DFT results

crystal & symmetry & method & result \\
\hline
Rb2NaLiTe2 & Ibam & r2SCAN+rVV10 & energy above the convex hull 8 meV per atom; E$_{coh}$ per atom 2.79 eV/atom; theoretical density 3.69 g/cm3; ΔH$_f$ (incl. SOC) -1.216 eV/atom \\
Mg2MoO4(SeO3) & P21 & r2SCAN meta-GGA & bandgap (r2SCAN, SOC not included) 4.32 eV \\